transition-state theory on PBE0-D3(BJ) on r2SCAN+rVV10 geometries gives one Kr atom in densified amorphous SiO2 (remark: not checked against measurements; the glass is a bond-switching model; uncertain by an order of magnitude or more; a real film may be far more permeable) a log10 permeability in mol/(m s Pa) at 25 °C (dilute-gas limit, median of 5 cells) of -67.3, a log10 permeability in mol/(m s Pa) at 200 °C (dilute-gas limit, median of 5 cells) of -47.8, a log10 permeability in mol/(m s Pa) at 400 °C (dilute-gas limit, median of 5 cells) of -37.9 and a log10 permeability in mol/(m s Pa) at 900 °C (dilute-gas limit, median of 5 cells) of -27.9.
transition-state theory on PBE0-D3(BJ) on r2SCAN+rVV10 geometries predicts that one CH4 molecule in organosilicate glass (SiCOH) with two methyl groups to three Si (modelled as Si27C18O45H54) (remark: not checked against measurements; the glass is a bond-switching model; uncertain by an order of magnitude or more; a real film may be far more permeable; in some cells the gas only turns or shifts at the saddle, or one of the path's saddles is unconfirmed, so the barrier may be too low, or a lower path may be missing, or the top is approximate, as no saddle converged, or what the saddle joins is unconfirmed, or the barrier is only a lower bound for its path) has a log10 permeability in mol/(m s Pa) at 25 °C (dilute-gas limit, median of 5 cells) of -17.9, a log10 permeability in mol/(m s Pa) at 200 °C (dilute-gas limit, median of 5 cells) of -16.5 and a log10 permeability in mol/(m s Pa) at 400 °C (dilute-gas limit, median of 5 cells) of -15.8.